Computed values

According to AFQMC, InBr2I (C2/m, #12) has a cohesion energy of 2.156 eV/atom.

According to AFQMC, MgGeN2 (R-3m, #166) has a cohesion energy of 3.772 eV/atom.